First-principles data

According to HISS, N-doped amorphous In-Ga-O (one N_O, In:Ga = 1:5) (at an O site originally bonded to Ga at 1.84 Å, Ga at 1.84 Å, Ga at 1.92 Å) (remark: a learned potential made the glass; not checked against measurements, and a related check on crystals missed; a single hole may be bound too weakly; one site in one model) has an acceptor level (−1/0) below E$_c$ of 1.60 eV and an acceptor level (−1/0) above E$_v$ of 2.66 eV.
At the HSE06 level, amorphous indium gallium zinc oxide (In:Ga:Zn = 3:1:1 in atomic ratio) with interstitial oxygen (at a site where it rests at charge 0 as a peroxide ion, with O bonded to Zn at 2.01 Å, Zn at 2.01 Å, Zn at 2.09 Å, and O bonded to Zn at 1.95 Å, In at 2.42 Å, Zn at 2.46 Å) (remark: a learned potential made the glass; not checked against measurements, and a related check on crystals missed; a single hole may be bound too weakly; one site in one model) shows an acceptor level (−1/0) below E$_c$ of 0.33 eV, a double acceptor level (−2/−1) below E$_c$ of 1.20 eV, an acceptor level (−1/0) above E$_v$ of 2.06 eV and a double acceptor level (−2/−1) above E$_v$ of 1.18 eV.
At the HSE06 (relaxed in HSE06) level, O interstitial in low-density amorphous InGaZnO$_4$ (5.24 g/cm³) (at a site where it rests at charge 0 as a peroxide ion, with O bonded to Ga at 1.89 Å, Zn at 2.11 Å, and O bonded to Ga at 1.93 Å, Zn at 2.18 Å) (remark: a learned potential made the glass; not checked against measurements, and a related check on crystals missed; one site in one model; a lower form of another sort isn't counted) shows an acceptor level (−1/0) below E$_c$ of 0.32 eV, a double acceptor level (−2/−1) below E$_c$ of 1.94 eV, an acceptor level (−1/0) above E$_v$ of 2.22 eV and a double acceptor level (−2/−1) above E$_v$ of 0.61 eV.
According to DD-PBE0, oxygen vacancy in amorphous In–Ga–Zn–O (In:Ga:Zn = 3:2:1) (174-atom sample no. 4) (remark: a learned potential made the glass; not checked against measurements) has a trap depth below E$_C$ of the (+2/0) level, with the energetically preferred site taken for each charge of -0.11 eV.
According to HISS, the nitrogen-on-oxygen substitutional defect in amorphous indium-gallium-zinc oxide (In:Ga:Zn molar ratio of 1:1:4) (at an O site originally bonded to Ga at 1.84 Å, Ga at 1.88 Å, Zn at 2.02 Å, Zn at 2.25 Å) (remark: a learned potential made the glass; not checked against measurements, and a related check on crystals missed; one site in one model; includes a lasting rearrangement of the glass) has a transition level (−1/+1) below E$_c$ of 1.12 eV and a transition level (−1/+1) above E$_v$ of 2.13 eV.
At the DD-PBE0 level, the nitrogen-on-oxygen substitutional defect in amorphous indium-gallium-zinc oxide (In:Ga:Zn molar ratio of 1:3:2) (at an O site originally bonded to Ga at 1.85 Å, In at 2.09 Å, In at 2.09 Å) (remark: a learned potential made the glass; not checked against measurements, and a related check on crystals missed; one site in one model) shows a transition level (−1/+1) below E$_c$ of 1.16 eV and a transition level (−1/+1) above E$_v$ of 2.92 eV.
According to HSE06, single hydrogen atom at an oxygen vacancy site in amorphous In-Ga-Zn oxide, cation ratio In:Ga:Zn = 1:4:1 (mean over 3 sites with 1 In + 1 Ga + 1 Zn around the site) (remark: a learned potential made the glass; not checked against measurements; the RPA puts such levels lower in energy; some of its traps are shallow in r2SCAN, and may ionise in a larger cell) has a transition level (−1/+1) below E$_c$ of -0.34 eV and an E$_c$ − E(+1/-1), both charge states taken after any downhill hop of -0.45 eV.
According to DD-PBE0, N on O's site in amorphous In-Ga-Zn oxide (In:Ga:Zn = 2:1:1) (at an O site originally bonded to Ga at 1.84 Å, Zn at 1.86 Å, In at 2.14 Å) (remark: a learned potential made the glass; not checked against measurements, and a related check on crystals missed; one site in one model; includes a lasting rearrangement of the glass) has a transition level (−1/+1) below E$_c$ of 0.86 eV and a transition level (−1/+1) above E$_v$ of 2.39 eV.
According to HSE06, C on B's site beside C on N's site in free-standing monolayer h-BN (remark: the electrons may not be bound; the conduction band edge is a weakly bound state; such values missed their lab check) has an acceptor level (−1/0) below E$_c$ of -0.34 eV.
According to DD-PBE0, O_i in a-In-Ga-O (In:Ga = 3:1) (at a site where it rests at charge 0 as a peroxide ion, with O bonded to In at 2.11 Å, In at 2.13 Å, and O bonded to In at 2.12 Å, Ga at 2.14 Å) (remark: a learned potential made the glass; not checked against measurements, and a related check on crystals missed; a single hole may be bound too weakly; one site in one model; includes a lasting rearrangement of the glass) has an acceptor level (−1/0) below E$_c$ of 0.41 eV and an acceptor level (−1/0) above E$_v$ of 2.57 eV.
According to HSE06, the chlorine-on-oxygen substitutional defect in amorphous indium-gallium-zinc oxide (In:Ga:Zn molar ratio of 4:2:3) (at an O site originally bonded to Zn at 2.08 Å, In at 2.11 Å, In at 2.18 Å, In at 2.21 Å) (remark: a learned potential made the glass; not checked against measurements; one site in one model) has a transition level (−1/+1) below E$_c$ of -0.88 eV.
According to DD-PBE0, interstitial H in amorphous In-Zn oxide (In:Zn = 5:1) (mean over sites) (remark: a learned potential made the glass; not checked against measurements) has an E$_c$ − E(+1/-1) (q = -1: hydride only) of -1.12 eV.